{"formula": "MgIn2Ru3Co6C3", "sg": "C2/m", "xc": "GGA-PBEsol", "atomic volume [Å³/atom]": 11.6}
{"formula": "PbNi₉Ge₂", "sg": "P-3m1", "xc": "HSE06 hybrid DFT", "remark": "doubtful: it includes the strain energy of another functional's geometry", "Ni₃Ge–Ni₃Pb mixing energy (Pm-3m endmembers as reference) [meV per atom]": 34.79}
{"formula": "Bi₂In₂Zr₅Hf₃", "sg": "Imm2", "xc": "r2SCAN meta-GGA", "calculated density [g/cm3]": 9.983, "mean nearest-neighbour distance [angstrom]": 3.080, "unit-cell parameter a [angstrom]": 5.261, "lattice parameter b [angstrom]": 10.51, "c [angstrom]": 9.859, "average distance from Hf to its 14 nearest neighbors [angstrom]": 3.304}
{"formula": "VBiO3", "sg": "Pnma", "xc": "PBEsol+DMFT", "computed E_gap [eV]": 0.74}
{"formula": "La₈Ge₅As", "sg": "I-4", "case": "Cᵢ⁰ defect, supercell size: 28 atoms, reference: pure elements", "xc": "PET-MAD-S 1.6 (machine-learned potential)", "formation enthalpy [eV]": 1.36}
{"formula": "IrMn₂Hf₃", "sg": "P4/mmm", "case": "(110)-oriented surface, 8.9 Å thick film", "xc": "DFT-LDA", "remark": "doubtful: it includes the strain energy of another functional's geometry", "surface energy per unit area [J/m^2]": 2.67}
{"formula": "ZnTiZr₄", "sg": "P4/mmm", "case": "(110)-oriented surface, 8.7 Å thick film", "xc": "DFT-LDA", "mean density of states in a window of roughly ±0.2 eV centred on EF [states/eV per atom]": 1.491}
{"formula": "Ti₆Ge₂Si", "sg": "P31m", "case": "Sb_Si defect, 1/6 substitution", "xc": "HSE06 hybrid DFT", "mean density of states in a window of roughly ±0.4 eV centred on EF [states/eV per atom]": 0.437}
{"formula": "RbLiCdS2", "sg": "C2/m", "xc": "r2SCAN meta-GGA", "directional harmonic mean hole mass ⟨1/mh*⟩⁻¹ [m_e]": 0.893}
{"formula": "ZrLiCsF₆", "sg": "P312", "case": "Oᵢ⁰ defect, supercell size: 27 atoms, reference: pure elements", "xc": "GGA-PBEsol", "formation enthalpy [eV]": 2.36}
{"formula": "Cs₂PoAt₆", "sg": "Fm-3m", "case": "(111)-oriented surface, 13.8 Å thick film", "xc": "GGA-PBEsol", "computed E_gap [eV]": 0.83}
{"formula": "MgSc2SnN4", "sg": "Pmm2", "xc": "HISS", "computed largest spacing between adjacent energy levels near the Fermi level [eV]": 2.587, "computed energy gap between occupied and unoccupied states [eV]": 2.587}